DFT results

Task: estimate the HSE06 hybrid DFT result for substitutional nitrogen on the oxygen site in quartz (silicon(IV) oxide) [P3221, no. 154] (charge 0, spin 1/2, about C1 symmetry, nucleus: O with 2 Si at 1.61 Å, 2.69 Å from the atom with the most spin, the lower in isotropic coupling's size of 2 such).
Answer: oxygen-17 hyperfine interaction tensor eigenvalue closest to zero -0.89 MHz, oxygen-17 hyperfine interaction tensor eigenvalue with the middle absolute value -1.37 MHz, principal component of A(¹⁷O) with the largest absolute value -4.48 MHz and core contribution to the ¹⁷O Fermi contact term 0.58 MHz

Task: estimate the HSE06 hybrid DFT result for substitutional carbon on the oxygen site adjacent to substitutional silicon on the hafnium site in monoclinic hafnium(IV) oxide [P21/c, no. 14] (charge +3, spin 1/2, on the O site with 3 Hf at a mean 2.08 Å, about C1 symmetry, nucleus: O with 1 Si at 1.75 Å and 3 Hf at 2.20 to 2.42 Å, 2.62 Å from the atom with the most spin).
Answer: oxygen-17 hyperfine interaction tensor eigenvalue closest to zero -4.75 MHz, oxygen-17 hyperfine interaction tensor eigenvalue with the middle absolute value -4.83 MHz, principal component of A(¹⁷O) with the largest absolute value -13.4 MHz and core contribution to the ¹⁷O Fermi contact term 2.03 MHz